formula  symmetry  case  functional  calculated minimum direct band gap [eV]
GaAl2PAs2  I-4m2  -  HSE  2.244
Rb2NaAgTiSe4  C222  -  r2SCAN50  4.864
LiLa2CuO2Se2  P-4m2  on the lattice of LiLa2CuO2S2  HSE  3.115
ordered Ba0.5Ca0.5O  P4/mmm  -  HSE12  3.977